tetragonal Mn5P3 in I4/mcm, no. 140 / DFT (r2SCAN) / cell volume per atom: 12.3 Å³ per atom
LuPt2Ge2 in I4/mmm / PET-OMat-S (machine-learned potential) / cell volume per atom: 18.7 Å³ per atom
rhombohedral CoIrZr2 in R-3m, no. 166, lattice fixed to that of Ti2IrCo / hybrid DFT (HSE06) / magnetic moment: 0.00 μB per atom
CrPt5 in P4/mmm / DFT (r2SCAN) / cell volume per atom: 15.1 Å³ per atom